Computed values

Ni₂Si (dinickel silicide) [Pnma, #62], vacancy-mediated vanadium diffusion, Ni-substitutional, in a pair with V_Ni, axes chosen so that c > a > b / r²SCAN / QTAIM charge of V in the ground-state configuration: 1.07 e / V magnetic moment in the lowest-energy configuration: 1.50 Bohr magnetons / relaxation volume in the lowest-energy state: -0.1 Å3 / shortest V-Si distance in the lowest-energy state: 2.47 angstrom / shortest V-Ni distance in the lowest-energy state: 2.57 angstrom
amorphous oxide with a metal composition of In:Ga:Zn = 4:1:1, In atom (bonded to 6 O; 3.69 Å from the defect) at an O vacancy holding one H (charge +1; as H on metal; the missing O was bonded to 3 In; nearest metals In at 2.1 Å, In at 2.2 Å, In at 2.9 Å, In at 3.7 Å and In at 3.7 Å) / r²SCAN (remark: such values missed their lab check, which had only other elements; a learned potential made the glass) / QCC C_Q for In-115: 307 MHz / EFG asymmetry parameter η: 0.86
α-cristobalite SiO₂(101) surface with 4.9 single silanol groups per nm², Si atom (in C10H28GeO2SbSi2; bonded to 3 C and Sb; one of 2 alike) of the adsorbed product of the step O-Ge(OEt)3* + Sb(SiMe3)3 → O-Ge(OEt)2(Sb(SiMe3)2)* + SiMe3(OEt) (earlier: Ge(OEt)4 binds at O-H and loses OEt as EtOH), surface coverage 0.61 nm⁻² / PBEsol ΔSCF on r²SCAN+rVV10 geometries (remark: not checked against measurements; the product may have lower forms; less sure, as electrons probably drifted into a level that the hole pulls down) / core-level Si 2p3/2 binding-energy shift (relative to Si bonded to 3 C and Sb in gaseous Sb(SiMe3)3): 0.49 eV
reaction Rh(EtCp)(cod)* → Rh(cod)* + (EtCp)* on Rh(111) precovered with 10.2 H per nm², 1.57 nm² cell, cod: 1,5-cyclooctadiene / rev-vdW-DF2 (remark: this method missed its lab check on clean surfaces' barriers; the path may rise further; only an estimate, as no saddle converged) / activation energy from the adsorbed reactant: 0.43 eV
LaAlO₃ (amorphous), one Kr atom, at the saddle point of the hop through one cell's limiting aperture, centered 1.81 Å from the closest atom of the undeformed glass, nearest contact Kr–O 2.56 Å / r²SCAN+rVV10 (remark: a learned potential made the glass; bonds of the glass change; what the saddle joins is unconfirmed; the barrier is only a lower bound for its path; a lower path may be missing) / highest harmonic eigenfrequency of the guest with the glass immobilised: 200 cm⁻¹ / 2nd highest harmonic normal-mode frequency of the gas species with the glass network fixed: 130 cm⁻¹
Ir_Si in Mo₃Si(110) (Si-terminated, top-plane site) / RPBE on rescaled rev-vdW-DF2 geometries (remark: the same calculation in rev-vdW-DF2 missed its lab check on pure metals) / substitution energy E_sub (Ir on the Si site, elemental solid reference states): 1.71 eV / E_seg (vs. equivalent site 3.2 Å deep, negative when this site is preferred): 0.73 eV
AlN (aluminium nitride) [P6₃mc, #186], Al-site Fe at an a+c mixed threading dislocation (TMD), b = (1/3)⟨11-23⟩, u = [0001], gliding on (11̄00), lowest-energy core of those found, linear defect density 1/(10.0 Å) / HSE06 on r²SCAN geometries (remark: the same calculation in r2SCAN missed its lab check in Si; may not be converged with the cell's size) / Eb to the dislocation (Eb > 0 attractive), EF − E_VBM = 1.35 eV: 1.17 eV / Eb to the dislocation (Eb > 0 attractive), EF − E_VBM = 4.15 eV: 1.59 eV
a single Ir adatom at a B step (with a triangular microfacet), with Ti in every second site of its edge, of Ir(111) / RPBE (remark: the same calculation in r2SCAN+rVV10 missed its lab check on barriers; the adatom is metastable, as it's lower once it enters or rearranges the surface; the added element's arrangement is assumed) / step-down diffusion barrier via atomic exchange, relative to the upper-edge site: 0.232 eV
Ta diffusion along the coincidence interface of Ru(0001) with Si-terminated 3C-SiC(111), periodic interface cell with 4:3 surface cells, 30° between the lattices, SiC strain 1.4% × 1.4% / RPBE (remark: the same calculation in r2SCAN missed its lab check; an idealized interface) / segregation energy from the energetically most favorable site in bulk ruthenium (negative if exothermic): -0.83 eV
HfSi (hafnium monosilicide) [Pnma, #62], C interstitial adjacent to a Hf vacancy defect / PBEsol + defect scattering theory (remark: not checked against measurements; only the initial slope, as a whole at.% may add far less; spin-orbit coupling would change it; another form may be the real one) / direction-averaged residual resistivity per atomic percent in the dilute limit: 128 μΩ cm per at.%
Bi at the Σ11 (332)[11̄0] symmetric tilt grain boundary in bcc Mo, solute coverage of one atom per 0.93 nm² / r²SCAN (remark: this method missed its lab check) / minimum segregation energy over all sites, relative to a substitutional site in bulk Mo (negative if bound): -1.41 eV
Ru(0001) with 1 ML of H in fcc sites, C atom (bonded to 2 H and 2 C; one of 2 alike) of intact adsorbed BuNH2, surface coverage 0.99 nm⁻² / PBEsol ΔSCF on r²SCAN+rVV10 geometries (remark: not checked against measurements; the hole is probably overscreened in this small cell) / core-level C 1s binding-energy shift (relative to C bonded to 2 H and 2 C in gaseous BuNH2, a mean over 2 such atoms, after adding the adsorbate-free surface's work function): -0.68 eV
clean Pt(111), N atom (in C6H18N3Si; bonded to 2 C and Si, and to Pt of the surface; one of 2 alike) of reacted SiH(NMe2)3 (split into C6H18N3Si (on Pt) and H (on Pt)), surface coverage 0.94 nm⁻² / r²SCAN ΔSCF on r²SCAN+rVV10 geometries (remark: not checked against measurements; other products may be lower) / N 1s CLS (ref.: N bonded to 2 C and Si in SiH(NMe2)3 gas, WF of adsorbate-free surface added): 1.00 eV / initial-state part of the N 1s shift (relative to N bonded to 2 C and Si in gaseous SiH(NMe2)3, after adding the adsorbate-free surface's work function): 3.99 eV / final-state (screening) part of the N 1s shift (relative to N bonded to 2 C and Si in gaseous SiH(NMe2)3, after adding the adsorbate-free surface's work function): -2.99 eV
B1 magnesium monoxide, substitutional Ga on the Mg site adjacent to substitutional N on the O site, charge +1, spin 1/2, about C2v symmetry, nucleus: O with 1 Ga at 2.06 Å and 5 Mg at 2.11 to 2.18 Å, 2.88 Å from the atom with the most spin, mean of 4 alike / HSE06 / ¹⁷O A-tensor eigenvalue of smallest magnitude: 1.74 MHz / intermediate-magnitude principal value of the ¹⁷O hyperfine tensor: 1.83 MHz / ¹⁷O principal hyperfine coupling constant (largest in magnitude): -4.56 MHz / core contribution to the ¹⁷O Fermi contact term: 1.41 MHz
monoclinic gallium sesquioxide, substitutional Ca on the Ga site adjacent to substitutional Cl on the O site, charge +2, spin 1, on the Ga site with 4 O at a mean 1.84 Å and the O site with 3 Ga at a mean 1.91 Å, about C1 symmetry, nucleus: Ga with 6 O at 1.90 to 2.20 Å, 2.0 Å from the atom with the most spin / r²SCAN on HSE06 geometries / ⁶⁹Ga quadrupole coupling constant: 18.3 MHz / atomic spin population (Voronoi partitioning): -0.007 electrons
monoclinic ZrO2 [P21/c], Ge on Zr's site next to Si on Zr's site, in its lowest form at each charge / r²SCAN (remark: not checked against measurements) / V_rel (q = 0): -0.7 Å3 / rate of change of formation energy with (001) in-plane biaxial tensile strain at charge 0: 228 meV/% / strain coefficient of the formation energy for uniaxial stress along [100], tension positive, charge state q = 0: -23 meV/%
(V_N + 2H) defect near the interface of SiO₂ on the polar surfaces of GaN, distance from interface 1 1.3 Å, within GaN, (0001) Ga-face in contact with SiO₂ / r²SCAN (remark: one site in one model; the defect moves or rebonds away from this site; includes a wider rearrangement of the stack; its depth differs with its charge; not checked against measurements) / binding energy (positive if bound) relative to 2 separate atoms of interstitial H 4.8 Å into the GaN (Fermi level at the CBM of GaN): 4.60 eV
Al(CH₃)₂* + CuI* → Al(CH₃)₂I* + Cu* step on the (001) facet of the η2 phase of CuAl with Al/Cu termination, Miller indices referred to axes b < c < a / optB88-vdW//rev-vdW-DF2 (remark: the same calculation in rev-vdW-DF2 missed its lab check) / activation barrier with respect to the separately adsorbed reactants: 0.69 eV
TaSi₂ (tantalum disilicide) [P6₂22, #180], P at a vacancy trap on the Ta sublattice, P coordination: 7 Si + 2 Ta, vacancy E_f included, P ref.: PH₃ with H₂ evolved, Ta ref.: pure element / PBEsol on rescaled r²SCAN geometries (remark: not checked against measurements) / solution energy without ZPE correction: 3.98 eV / dissolution energy with r2SCAN zero-point correction: 3.79 eV
isolated slab with 6 metal-atom layers built from bulk ferroelectric Pca21 Hf₀.₅Zr₀.₅O₂ in the (100) orientation, P along c, Hf and Zr in alternate planes, 1×2 periodicity, bare slab, doping 1 Ca_Hf and 1 V_O per 51 Å², dopant sites in the first cation layer at the face with the lower vacuum level before doping / PBEsol on r²SCAN+rVV10 geometries (remark: the same calculation in r2SCAN+rVV10 missed its lab check; the doped film is only metastable with the dopants in the middle; includes a rearrangement of a face with the dopants in the middle) / energy change on moving Ca from the film's middle to the site, negative if favorable: -1.316 eV per Ca
P monomer on monolayer MoSe₂ / rev-vdW-DF2 (remark: not checked against measurements) / adsorption energy relative to the free atom (negative = bound): -0.677 eV
amorphous Ga-Zn-O with Ga:Zn = 2:1, O atom (neighbours Ga at 1.83 Å (which has 4 O), Ga at 1.88 Å (4 O), Ga at 1.94 Å (3 O); 3.88 Å from the defect) at an O vacancy holding one H (charge -1; as H on metal; the missing O was bonded to 2 Ga and 2 Zn; nearest metals Ga at 1.6 Å, Ga at 2.1 Å, Zn at 2.4 Å, Zn at 3.3 Å and Zn at 3.4 Å) / r²SCAN ΔSCF (remark: not checked against measurements; a learned potential made the glass; metals trap two of the electrons; includes a lasting rearrangement of the glass; without the cell's charged background, about 0.2 eV higher per unit of positive charge) / O 1s BE shift vs. mean O BE of the defect-free film: -0.15 eV
isolated slab with 8 metal-atom layers built from bulk ferroelectric Pca21 HfO₂ in the (011) orientation, polar axis along c, 3 O per surface replaced by 2 F each, per 37 Å² cell / one-shot HSE06 on r²SCAN+rVV10 orbitals and geometries (remark: not checked against measurements; includes the effect of the field from its faces' net charge; the bare film is only metastable) / energy of the exchange reaction between the bare film and HF, evolving H₂O, per O replaced by 2 F (negative if exothermic): -1.872 eV
a-InGaZnO₄, H atom (neighbours Zn at 1.67 Å (which has 3 O), Zn at 1.70 Å (3 O); nearest O at 2.47 and 2.49 Å) at an O vacancy holding one H (charge 0; as H on metal; the missing O was bonded to 2 Ga and 2 Zn; nearest metals Zn at 1.7 Å, Zn at 2.0 Å, Ga at 2.2 Å, Ga at 2.4 Å and Zn at 3.4 Å) / r²SCAN (remark: not checked against measurements; a learned potential made the glass; this form is never the stable one in HSE06) / ¹H a_iso: 13.5 MHz / ¹H A-tensor principal value (smallest by absolute value): 12.1 MHz / A_mid(¹H) (hyperfine principal value of intermediate magnitude): 12.9 MHz / largest-magnitude eigenvalue of the ¹H hyperfine matrix: 15.5 MHz
H interstitial near the amorphous Al₂O₃/monolayer MoS₂ interface, depth of 6.5 Å in amorphous Al₂O₃ from interface 1, 1 O neighbor(s) in charge state +1, 2 Al neighbor(s) in charge state -1 / r²SCAN+rVV10 (remark: one site in one model; shallow levels aren't counted) / charge state stable throughout the bandgap of single-layer MoS₂: 1 e
otherwise H-covered InN(0001), reaction AlCl3(g) + NH2* → NH(AlCl2)* + HCl(g) (exchange with a surface group; the two bonds swap partners) at a surface In atom, H on three top atoms in four, a neighbouring In bears H, 1.30 nm² cell / r²SCAN+rVV10 (remark: other bonds change too; the surface rearranged as it relaxed) / length of the newly formed Al-N bond in the product: 1.76 angstrom
corundum (aluminum(III) oxide), substitutional Ni on the Al site, charge 0, spin 1/2, about C1 symmetry, nucleus: Ni with 6 O at 1.87 to 2.01 Å, part of the defect and with the most spin / PBEsol on HSE06 geometries (remark: transition-metal guests' couplings missed their lab check; the orbital term is left out, and may be large) / dipolar hyperfine parameter T for ⁶¹Ni (A∥ = A_iso + 2T): 69.4 MHz
polar Pca2₁ HfO₂ containing La on 6.25% of cation sites together with compensating O-site vacancies on 1.56% of O sites, biaxially strained (0%) (001) film, one Hf₃₀La₂O₆₃ special quasi-random supercell, monodomain state, direction 1 the long axis and direction 3 the polar axis, with P measured from fluorite / PBEsol (remark: not checked against measurements) / elastic stiffness C44: 86 GPa / elastic stiffness C55: 79 GPa / elastic stiffness C66: 113 GPa
sublimation In2(C5H9O2)2(C4H9)4(s) → In2(C5H9O2)2(C4H9)4(g) (C5H9O2 has SMILES [O-]CC1CCCO1, C4H9 has SMILES [CH2-]C(C)C), molecular crystal (hypothetical), prototype: Al analogue, space group: P1̄, f.u. per primitive cell: 1 / rev-vdW-DF2 (remark: this method missed its lab check on differences between like compounds; this functional's sublimation energies depend on the pseudopotentials) / E_sub (no ZPE or thermal corrections): 170.1 kJ/mol / molar sublimation enthalpy Δ_subH_m(298 K): 167.3 kJ/mol / negative of the intermolecular lattice energy: 175.9 kJ/mol / intramolecular energy change on going from the crystal conformation to the relaxed gas-phase conformation: -5.8 kJ/mol
clean Co(0001), ordered monolayer of the phosphonic acid C10H6F17O3P (R-PO(OH)2 → RPO3* + H2, R = 1H,1H,2H,2H-perfluorodecyl), 3.81 × 10¹⁴ molecules/cm², 2 per cell / BEEF-vdW on rev-vdW-DF2 geometries (remark: not checked against measurements) / ΔE_rxn per molecule (vs uncoated surface + gas, negative if favourable): -1.67 eV / work function of the surface without the monolayer: 5.14 eV
amorphous In-Ga-O with In:Ga = 1:5, Ga atom (bonded to 4 O; to 5 O without the defect; 2.31 Å from the defect) at an O vacancy with two H 4.2 and 7.2 Å away (charge +2; as one H on metal and a hydroxyl; the missing O was bonded to 3 Ga; the metals nearest to the vacant site are Ga at 1.9 Å, Ga at 2.2 Å, Ga at 2.3 Å, Ga at 3.0 Å and Ga at 3.0 Å) / LAK on r²SCAN geometries (remark: such values missed their lab check; a learned potential made the glass) / ⁷¹Ga quadrupolar coupling constant C_Q: 30.5 MHz
(2×1) Si(100) with one hydrogen atom chemisorbed on each atom of the surface dimers, etch step (*Si)2(*SiH)SnH + H2O2(g) → (*Si)(*SiH)SnH(OH) + *Si(OH) (H2O2 breaking the Sn-Si back bond; Sn in place of the reacting Si atom), 1.18 nm² supercell / r²SCAN+rVV10 / ZPE correction to E_ads (before reaction): 0.04 eV / ΔZPE_rxn (separated reactants → product): 0.04 eV